First-principles data

A sheet of tetragonal BiOI [P4/nmm] (3 layers) was studied in PET-MAD-S 1.6+D3(BJ) (machine-learned potential), where its energy of cleavage equals 0.28 J m⁻².
A sheet of Ga2TeSe [P3m1] (2 layers) was studied in PET-MAD-S 1.6+D3(BJ) (machine-learned potential), where its energy of cleavage equals 0.29 J m⁻².